Simulation summary

According to r²SCAN, Ag-for-Si substitution at the (011) twin boundary of MnP-structure NiSi (1.51 solute atoms per nm²) (remark: not checked against measurements; the solute's site lies off the boundary plane) has a ΔE_seg, most stable site, referenced to the like site in bulk NiSi (negative for binding) of 0.07 eV.

According to HSE06, the La-Cl pair (La(Al)–Cl(O)) in alpha-aluminum oxide (charge 0, spin 1/2, about C1 symmetry, nucleus: Cl with 3 Al at 2.13 to 2.25 Å and 1 La at 2.61 Å, part of the defect, 2.61 Å from the atom with the most spin) (remark: this charge is never the stable one; the sign means little, as η is near 1) has an eQV_zz/h for ³⁵Cl of 16.4 MHz and a quadrupolar asymmetry parameter η_Q of 0.96.

According to r²SCAN with semicore states, an O atom (bonded to 3 In and 1 Zn at 1.88 to 2.36 Å) in amorphous In-Zn oxide (In:Zn = 1:3) (defect-free, quenched sample 6) (remark: such values missed their lab check; a learned potential made the glass) has a C_Q(¹⁷O) of 3.01 MHz.

At the binary-encounter-Bethe (BEB) theory on G0W0 levels//ωB97X-D3(BJ) level, gaseous Al(OAc)2 (name: bis(acetato)aluminium) (remark: this method missed its lab check) shows a σ_max (total electron-impact ionization) of 18.0 Å².

At the r²SCAN level, B on C's site next to O on C's site in 3C-SiC in F-43m (3C polytype, charge +1, Cs symmetry, atom: the defect's O, with 4 Si as neighbours) shows an ω_E (stiffest axis, all other atoms clamped) of 438 1/cm, a ν̃_E (intermediate-stiffness axis, all other atoms fixed) of 411 1/cm and an Einstein wavenumber along the softest principal axis (all other atoms fixed) of 360 1/cm.

According to r²SCAN+rVV10, a shorted capacitor of tetragonal (P4mm) PbZr0.5Ti0.5O3 (001) between TiN(001) electrodes (16 cation planes thick, ending in (Zr,Ti)O2 below and PbO above, ordered alloy, rock-salt TiN strained to fit the film, abrupt single-domain model, polarized away from the top interface, at the interface that the polarization points away from) (remark: not checked against measurements; the electrode is strained by up to 5.5%) has a surface density of contacts between the film's O and the electrode's Ti of 6.3 per nm², a minimum O(film)–Ti(electrode) interatomic distance d_min of 1.76 Å, an average O(film)–Ti(electrode) bond length of 1.78 Å, a surface density of contacts between the film's Pb and the electrode's Ti of 31.4 per nm², a minimum Pb(film)–Ti(electrode) interatomic distance d_min of 3.12 Å and an average Pb(film)–Ti(electrode) bond length of 3.56 Å.

At the HSE06 on r²SCAN geometries level, an In atom (bonded to 5 O; to 6 O without the defect; 2.55 Å from the defect) at an O vacancy holding two H (charge +2; as one H on metal and a hydroxyl; the missing O was bonded to 1 In and 2 Ga; nearest metals Ga at 1.8 Å, Ga at 1.9 Å, In at 2.5 Å, Ga at 3.2 Å and Ga at 3.6 Å) in amorphous ternary oxide containing indium and gallium in a mole ratio of 1 to 5 (remark: such values missed their lab check, which had only other elements; a learned potential made the glass; the sign means little, as η is near 1) shows a ¹¹⁵In NMR quadrupolar coupling parameter C_Q of 325 MHz.

According to LAK on r²SCAN geometries, an O atom (bonded to 2 In and 1 Zn; 3.82 Å from the defect) at interstitial H (charge -1; as a hydroxyl; nearest metals In at 2.5 Å, Zn at 2.7 Å, Zn at 2.7 Å, In at 3.6 Å and Ga at 3.6 Å) in amorphous InGaZnO4 of low density (4.75 g/cm³) (remark: such values missed their lab check; a learned potential made the glass; metals trap two of the electrons, and in HSE06 such forms are almost never as stable as charge +1) has a C_Q(¹⁷O) of 3.78 MHz.

According to HSE06 on r²SCAN geometries, an In atom (bonded to 6 O and 1 H; to 7 O without the defect; 2.06 Å from the defect) at an O vacancy holding two H (charge 0; as two H on metals; the missing O was bonded to 3 In and 1 Zn; nearest metals In at 2.2 Å, Zn at 2.2 Å, In at 2.3 Å, In at 2.5 Å and Ga at 3.2 Å) in a-In–Ga–Zn–O with cation ratio In:Ga:Zn = 4:1:1 (remark: such values missed their lab check, which had only other elements; a learned potential made the glass; the sign means little, as η is near 1) has a ¹¹⁵In NMR quadrupolar coupling parameter C_Q of -187 MHz.

At the r²SCAN molecular dynamics level, one impact of a neutral 50 eV Ar atom on β-Si3N4(0001) with 6.0 NH2 and 6.0 NH per nm², after adding 2.7 HCl per nm² (incident along the normal, on a line that passes 1.67 Å from Cl 1.9 Å above the top and 1.51 Å from H 0.5 Å above the top, slab at 0 K) (remark: one trajectory, not a mean) shows a kinetic energy of the retained atoms at the end of the 295 fs run of 9.02 eV, a potential energy change at the end of the simulation (295 fs) of 21.68 eV and an energy dissipated by the damping representing the surrounding solid by the end of the 295 fs run of 19.77 eV.

According to LDA, HfSSe stacked AbC AcB on a ZrS2 layer, its Se side down and S side up (Se-Hf-S) (sites lettered from the bottom, anions in capitals, strained to a common lattice) (remark: not checked against measurements) has a vacuum-aligned VBM (upper-side vacuum) of -5.766 eV and a conduction band edge with respect to the vacuum level above the slab of -5.394 eV.

At the PBE0-D3(BJ)/SMD//B3LYP-D4 level, the aqueous cleavage of the Hf-O bond of Hf(OH)F2-OHf(OH)3 (a cluster model of HfO2) by HF (3 further explicit waters, etchant at 1 mol/L, a path on which the metal first binds the new group) (remark: this method missed its lab check; the metal has fewer neighbors than in many solids, so may react far more easily than its film; the metal may hold too few waters; ωB97M-V's barriers on metals are below measured ones; forms with a further bridge, which can be much lower, were left out) shows a Gibbs free energy of activation ΔG‡ at 25 °C for the greatest climb from the reactants or any previously reached minimum of 57.7 kJ/mol and a log10 k (Eyring, per bond, k in s⁻¹, 25 °C, 1 M etchant) of 2.7.

At the RPBE on r²SCAN geometries level, Cr migration by the vacancy mechanism in ScAl in Pm-3m (on Sc's site, paired with a vacancy of Sc) (remark: the same calculation in r2SCAN missed its lab check; the whole cell distorts, so it may depend on the cell's size; an upper bound) shows an extrinsic diffusion activation energy (fixed vacancy concentration) of 1.31 eV.

At the r²SCAN+rVV10 level, the reaction HCl(g) → HCl(surface, split or whole) on Ge(111), with one H on each top Ge atom, after adsorbing 3.2 HCl per nm² (1.25 nm² cell) (remark: this method missed its lab check on metals; a rebuilt layer, which a real surface needn't reach) shows an average reaction energy from zero to this coverage of -0.28 eV and a mean ΔE_rxn from 2.4 nm⁻² up to this coverage of -0.35 eV.

According to rev-vdW-DF2, the band of the skeletal bend at C bonded to two C and Si (mixed with the skeletal bend at CH bonded to two C; one mode per cell) at the reacting site after the step Si-H* + SiPh(OMe)3 → Si-SiPh(OMe)2* + MeOH on H–Si(100)(2×1) with one Si–H bond per dimer atom (1.2 nm² cell) (remark: not checked against measurements; the product may have lower forms) has an IR intensity per cell from the dynamic dipole normal to the surface of 0.2 km/mol.

According to r²SCAN, a Zn atom (bonded to 3 O and 1 H; to 4 O without the defect; 1.78 Å from the defect) at an O vacancy with one H 3.8 Å away (charge -1; as H on metal; the missing O was bonded to 1 Ga and 2 Zn; the metals nearest to the vacant site are In at 1.6 Å, In at 1.8 Å, Zn at 1.9 Å, Zn at 3.5 Å and In at 3.6 Å) in a-In–Ga–Zn–O with cation ratio In:Ga:Zn = 5:1:3 (remark: such values missed their lab check; a learned potential made the glass; it may ionize in a larger cell; metals trap two of the electrons, and in HSE06 such forms are almost never as stable as charge +1) has a ⁶⁷Zn NQCC (C_Q) of -25.4 MHz and a η_Q of 0.80.